Calculated properties

## Cu2ZnSnSeTe3 (space group #8)
optB88-vdW results
remark: doubtful: it includes the strain energy of another functional's geometry
formation energy: -0.24 eV/atom